DFT results

| Formula | Space group | Case | measured | Functional | Remark | Conduction band minimum below the vacuum level [eV] |
|---|---|---|---|---|---|---|
| 2H β-gallium(II) selenide | - | sheet, 1 layer thick | GaSe (phase not stated): electron affinity = 3.35 eV | PBE+D4 | - | 3.91 |
| black arsenic | - | sheet, 3 ML | - | LDA | - | 4.41 |
| PbSnSe2 | P4/nmm | (100) surface, 4.3 Å film | - | LDA | - | 3.78 |
| cuprous sulfide(001) slab | #96 | 5.2 Å thick | Cu2S (phase not stated): electron affinity = 4.3 eV | r2SCAN | - | 3.28 |
| Sn3GeS4Se4 | #156 | sheet, 1 layer thick | - | HSE06@PBE | doubtful | 5.47 |
| diamond-cubic germanium(111) slab | #227 | H-terminated 16.4 Å slab | - | LDA | - | 3.43 |
| CsCNS(100) slab | #62 | 8.2 Å thick | - | PBE | - | 1.41 |
| YSc2N3 | Immm | (010) surface, 4.7 Å film | - | PBE | - | 2.56 |
| lanthanum yttrium oxide(11-20) slab | #156 | 5.7 Å thick | - | PBE | - | 1.36 |
| β-vanadia | - | sheet, 2 ML | V2O5 (Pmmn): electron affinity = 6.46 eV | PBE+D3(BJ) | - | 7.17 |
| CaCuP(11-20) slab | #194 | 4.0 Å thick | - | PBEsol | - | 2.90 |
| BiSeCl | Pnma | (001) surface, 11.2 Å film | - | AM05 | - | 4.12 |
| Al4AsSb3 | R3m | (11-20) surface, 10.7 Å film | - | PBEsol | - | 4.49 |
| CaTlScN2(11-20) slab | #160 | 6.8 Å thick | - | rev-vdW-DF2 | - | 2.69 |
| Ba3P4(010) slab | #43 | 18.3 Å thick | - | PBE | - | 2.39 |
| r-boron nitride | #160 | sheet, 1 layer thick | BN (cubic, F-43m): electron affinity = -0.3 eV | LDA | - | 1.45 |
| Hf2ZrTiS8 | #10 | sheet, 2 ML | - | r2SCAN+rVV10 | - | 5.65 |
| In5Sb4Bi(100) slab | #44 | 9.3 Å thick | - | PBEsol | - | 3.87 |
| Sc5N4P(001) slab | #87 | 4.8 Å thick | - | LDA | - | 4.16 |
| WMoO4 | #8 | sheet, 1 layer thick | - | r2SCAN | - | 5.63 |
| Ga2TeSe | #160 | sheet, 2 ML | - | PBE+D3(BJ) | doubtful | 3.87 |
| SnHfO3 | #148 | sheet, 1 layer thick | - | HSE06@PBE | - | 1.54 |
| In6Te3Se2S | Cm | sheet, 1 layer | - | LDA | doubtful | 4.50 |
| CaAsTe3 | #148 | sheet, 2 ML | - | HSE06@PBE | - | 4.49 |